Calculated properties

Formula & System & Theory & Remark & Result \\
\hline
a-InGaZnO$_{4}$ at a low density of 5.24 g/cm³ & Zn atom (bonded to 4 O; 3.16 Å from the defect) at interstitial H (charge -1; as H on metal; nearest metals Ga at 1.6 Å, Zn at 3.1 Å, Zn at 3.2 Å, Ga at 3.2 Å and Zn at 3.3 Å) & LAK on r2SCAN geometries & such values missed their lab check; a learned potential made the glass; usually not the lowest form at this charge & C_Q (e²qQ/h) of ⁶⁷Zn 23.3 MHz \\
amorphous phase of In-Ga-Zn-O with 1:3:6 cation stoichiometry & Zn atom (bonded to 3 O; to 4 O without the defect; 2.38 Å from the defect) at an O vacancy holding one H (charge +1; as H on metal; the missing O was bonded to 1 Ga and 3 Zn; nearest metals Ga at 1.7 Å, Zn at 2.1 Å, Zn at 2.4 Å, Zn at 2.8 Å and Zn at 3.3 Å) & HSE06 on r2SCAN geometries & such values missed their lab check; a learned potential made the glass & C_Q (e²qQ/h) of ⁶⁷Zn 56.8 MHz \\
amorphous In-Zn oxide (In:Zn = 1:1) & Zn atom (bonded to 5 O at 2.06 to 2.22 Å), defect-free, quenched sample 2 & r2SCAN meta-GGA & such values missed their lab check; a learned potential made the glass & C_Q (e²qQ/h) of ⁶⁷Zn 23.5 MHz; electric field gradient asymmetry parameter 0.44 \\
amorphous In-Ga-Zn oxide (In:Ga:Zn = 1:1:4) & Zn atom (bonded to 4 O; 2.42 Å from the defect) at interstitial H (charge +1; as a hydroxyl; nearest metals Zn at 2.3 Å, Zn at 2.4 Å, Zn at 2.5 Å, Zn at 2.6 Å and In at 2.7 Å) & LAK on r2SCAN geometries & such values missed their lab check; a learned potential made the glass & C_Q (e²qQ/h) of ⁶⁷Zn 11.9 MHz \\
amorphous phase of In-Ga-Zn-O with 3:1:2 cation stoichiometry & Zn atom (neighbours O at 1.94, 1.97 and 2.00 Å; H at 1.63 Å; nearest metal Zn at 2.83 Å; 1.63 Å from the defect) at interstitial H (charge -1; as H on metal; nearest metals Zn at 1.6 Å, In at 2.1 Å, Zn at 2.6 Å, Zn at 2.7 Å and Zn at 3.1 Å) & LAK on r2SCAN geometries & such values missed their lab check; a learned potential made the glass; usually not the lowest form at this charge & C_Q (e²qQ/h) of ⁶⁷Zn -13.1 MHz; electric field gradient asymmetry parameter 0.49 \\
amorphous phase of In-Ga-Zn-O with 1:1:2 cation stoichiometry & Zn atom (bonded to 5 O; 3.46 Å from the defect) at interstitial H (charge +1; as a hydroxyl; nearest metals Zn at 2.5 Å, Zn at 2.6 Å, Zn at 2.6 Å, Zn at 2.9 Å and Zn at 3.0 Å) & LAK on r2SCAN geometries & such values missed their lab check; a learned potential made the glass; includes a lasting rearrangement of the glass & C_Q (e²qQ/h) of ⁶⁷Zn 18.3 MHz \\
amorphous In-Ga-Zn oxide (In:Ga:Zn = 1:3:2) & Zn atom (bonded to 4 O; 3.05 Å from the defect) at interstitial H (charge -1; as H on metal; nearest metals Zn at 1.8 Å, In at 1.8 Å, Ga at 2.6 Å, Zn at 2.9 Å and Zn at 3.0 Å) & r2SCAN meta-GGA & such values missed their lab check; a learned potential made the glass; usually not the lowest form at this charge & C_Q (e²qQ/h) of ⁶⁷Zn 31.1 MHz; electric field gradient asymmetry parameter 0.39 \\
amorphous phase of In-Ga-Zn-O with 5:1:3 cation stoichiometry & Zn atom (bonded to 4 O; 3.39 Å from the defect) at interstitial H (charge -1; as a hydroxyl; nearest metals Zn at 2.4 Å, Zn at 2.4 Å, In at 2.7 Å, In at 2.7 Å and Ga at 2.7 Å) & HSE06 on r2SCAN geometries & such values missed their lab check; a learned potential made the glass; it may ionize in a larger cell; metals trap two of the electrons, and in HSE06 such forms are almost never as stable as charge +1 & C_Q (e²qQ/h) of ⁶⁷Zn -19.1 MHz \\
amorphous In-Zn oxide (In:Zn = 1:3) & Zn atom (bonded to 3 O and 1 H; to 4 O without the defect; 1.76 Å from the defect) at interstitial H (charge -1; as H on metal; nearest metals Zn at 1.7 Å, Zn at 1.8 Å, In at 2.7 Å, Zn at 2.7 Å and Zn at 2.9 Å) & HSE06 on r2SCAN geometries & such values missed their lab check; a learned potential made the glass; usually not the lowest form at this charge & C_Q (e²qQ/h) of ⁶⁷Zn 19.2 MHz \\
amorphous phase of In-Ga-Zn-O with 10:1:1 cation stoichiometry & Zn atom (bonded to 5 O at 1.94 to 2.32 Å), melt-quench model no. 1, without defects & LAK on r2SCAN geometries & such values missed their lab check; a learned potential made the glass & C_Q (e²qQ/h) of ⁶⁷Zn -17.5 MHz \\